Crystal, Symmetry, Case, Theory, Remark, Result
AlWO₄, Cmmm, -, vdW-DF2, without LO-TO splitting, highest Γ-point phonon frequency 820 1/cm
Sm₂BaO₃, P3̄m1, on the lattice of BaLa2O3, HSE06, doubtful: the cell isn't fully relaxed, calculated VBM–CBM gap 0.00 eV
CuNiIr, P3m1, -, r2SCAN, -, formation energy from the elements 0.07 eV/atom
dimagnesium carbide (Mg₂C), Fm3̄m, +0.75% biaxial strain in the (110) plane, r²SCAN+D4, -, V/N 13.4 Å3/atom
ZrRuAg2, I4/mmm, -, PBEsol, without LO-TO splitting, highest Γ-point phonon frequency 209 1/cm
InGaAlAs3, P63mc, -, PBEsol, without LO-TO splitting, highest Γ-point phonon frequency 361 1/cm
VPd2Zn, Fmmm, -, r2SCAN, -, V/N 14.3 Å3/atom
AlGa₂Sb₂As, Imm2, -, mBEEF, -, formation energy from the elements -0.31 eV/atom
Ga2AlBSb4, P-42m, -, r2SCAN, doubtful: the gap is so narrow that the bands may be inverted, directionally averaged hole effective mass (harmonic mean) 0.107 m₀
AgAsO₂, P2₁/m, -, EV93, -, ε_∞ (isotropic average) 6.109; long-wavelength refractive index n_∞ averaged over polarisation directions 2.472
SrRu2O6, P-31m, -1.5% biaxial strain in the (0001) plane, PBEsol, -, lowest Γ-point phonon frequency excluding acoustic modes (imaginary reported as negative) 108.0 1/cm
HfSnSiGeO₇, P1, -1.2% uniaxial strain along [001], r2SCAN, -, total (electronic + ionic) dielectric constant 20.5